First-principles data

Calculations on p-type carriers in Zn(HSO4)2 (#14) with HSE06 with spin–orbit coupling yield a Seebeck coefficient at 600 K and a carrier concentration of 1e+18 cm⁻³ of 729 μV K⁻¹, a Seebeck coefficient at 600 K and a carrier concentration of 1e+19 cm⁻³ of 531 μV K⁻¹, a Seebeck coefficient at 600 K and a carrier concentration of 1e+20 cm⁻³ of 335 μV K⁻¹ and a Seebeck coefficient at 600 K and a carrier concentration of 1e+21 cm⁻³ of 155 μV K⁻¹.